C (Fd-3m), W on C's site, charge +1, spin 1/2, about D2d symmetry, nucleus: C with 4 C at 1.53 to 1.55 Å, 4.38 Å from the atom with the most spin, mean of 8 alike / HSE06 / isotropic ¹³C hyperfine coupling a: 1.21 MHz / axial ¹³C hyperfine coupling b (A∥ = a + 2b): 0.23 MHz / net spin on the atom (in its Voronoi cell): 0.000 electrons
4H-silicon carbide, complex of Sc at the Si position and vanadium at the Si position, 4H polytype, charge +1, spin 1/2, on the quasi-cubic site of Si and the quasi-cubic site of Si, about C1 symmetry, nucleus: C with 3 Si at 1.86 to 1.88 Å and 1 Sc at 2.17 Å, with the most spin / PBEsol on HSE06 geometries / isotropic ¹³C hyperfine coupling a: 30.0 MHz / axial ¹³C hyperfine coupling b (A∥ = a + 2b): 29.8 MHz / net spin on the atom (in its Voronoi cell): 0.318 electrons